Calculated properties

We ran PBEsol on HSE06 geometries on the Hf_Y–Al_Y complex in C-type Y2O3 (charge 0, spin 1/2, on the Y site with 6 O at a mean 2.28 Å and the Y site with 6 O at a mean 2.28 Å, about C1 symmetry, nucleus: Y with 6 O at 2.24 to 2.38 Å, 3.79 Å from the atom with the most spin) (remark: hardly checked against measurements for such a metal; the orbital term is left out, and may be large; the isotropic part lacks core polarization) and found that its isotropic ⁸⁹Y hyperfine coupling a is -18.2 MHz and its axial ⁸⁹Y hyperfine coupling b (A∥ = a + 2b) is -2.04 MHz.